First-principles data

r2SCAN+D3(BJ) gives a sheet of PtInF6 in C2/m (2 layers) an E_vac − EF of 6.40 eV.
LDA predicts that the (0 1 0) orthorhombic iron tetraboride surface (10.5 Å thick) has an E_vac − EF of 6.02 eV.
HSE06 gives the (1 1 0) TaWN2 surface in Cmc21 (4.1 Å thick) an E_vac − EF of 3.29 eV.
AM05 gives the (0 0 1) HfRhAs surface in Pnma (11.3 Å thick) an E_vac − EF of 3.64 eV.
HSE03 gives the (1 1 0) Ni4AgAl5 surface in P4/mmm (8.1 Å thick) an E_vac − EF of 4.70 eV.
r2SCAN gives the (0 0 1) vanadium tetraphosphide surface in C2/c (10.8 Å thick) an E_vac − EF of 5.08 eV.
rMS-RPBEl predicts that the (1 1 0) V8Mo3 surface in C2/m (7.9 Å thick) has an E_vac − EF of 3.90 eV.
r2SCAN gives the (1 0 0) TiRhPtAu surface in I-4m2 (5.9 Å thick) an E_vac − EF of 4.67 eV.
r2SCAN+D3(BJ)-ATM+SOC gives the (010) surface of Hf3Rh2PdGaAl2 in Amm2 (12.4 Å film) an E_vac − EF of 4.22 eV.
r2SCAN gives the (1 1 0) fluorite protactinium dioxide surface (3.8 Å thick) an E_vac − EF of 2.29 eV.
PBEsol gives a (0001)-oriented film of Ti6Al2O (~9 Å thick, indexed on the ordered crystal's axes) an E_vac − EF of 4.53 eV.
LDA predicts that the (0 0 1) VIr2 surface in I41/amd (11.5 Å thick) has an E_vac − EF of 5.37 eV.
r2SCAN gives the (11-20) LiRuO3 surface in R-3c (10.1 Å thick) an E_vac − EF of 5.74 eV.
PBEsol predicts that the (1 0 0) Rh3Pd surface in I4/mmm (3.8 Å thick) has an E_vac − EF of 5.27 eV.
r2SCAN+D4 predicts that the (0 1 0) Ag2AsSe3 surface in Imm2 (18.0 Å thick) (remark: doubtful) has an E_vac − EF of 5.40 eV.
PBEsol predicts that the (1 0 0) LaPdNiGe2 surface in P4/nmm (6.3 Å thick) has an E_vac − EF of 3.86 eV.
HSEsol predicts that the (1 1 0) LaAgCu surface in C2/m (7.7 Å thick) has an E_vac − EF of 2.41 eV.
r2SCAN+D3(BJ)-ATM gives the (10-10) MgVN2 surface in R-3m (5.0 Å thick) an E_vac − EF of 3.74 eV.
r2SCAN predicts that a (010)-oriented film of WPt3Ni (about 14 Å thick, orientation given in the ordered crystal's axes, with palladium in place of the outermost platinum) has an E_vac − EF of 4.72 eV.
HSE06 gives the (0 1 0) FeTi2Si2 surface in C2/m (3.7 Å thick) an E_vac − EF of 4.47 eV.
r2SCAN+D3(BJ)-ATM predicts that the (0 0 1) NbRuP surface in Pnma (14.3 Å thick) has an E_vac − EF of 3.97 eV.
PBEsol predicts that a (110)-oriented film of Ti3Te4 (approximately 7 Å thick) has an E_vac − EF of 4.44 eV.
HSE06 predicts that the (11-20) SrCuGe surface in P63/mmc (8.3 Å thick) has an E_vac − EF of 3.47 eV.
r2SCAN gives the (11-20) TaNbCN surface in P3m1 (6.0 Å thick) an E_vac − EF of 4.33 eV.